DFT results

Formula	System	Theory	Remark	W 4f chemical shift relative to the same atom in the absence of the defect [eV]	W 4f chemical shift due to initial-state effects, relative to the same atom in the defect-free system [eV]	Core-hole screening contribution to the W 4f shift with respect to the same atom in the absence of the defect [eV]
amorphous HfO2 on monolayer WSe2	W atom (bonded to 5 Se at 2.49 to 2.53 Å and 2 W at 3.09 to 3.11 Å; 2.5 Å from the defect's centre; 3.1 Å into the monolayer WSe2 from the other interface) at a Se vacancy (charge 0; 1.6 Å into the monolayer WSe2 from the interface) in a stack	PBEsol ΔSCF on HSE06+D3(BJ) geometries	atoms' shifts narrowly missed their lab check; one small model of the interface	-0.01	0.03	-0.04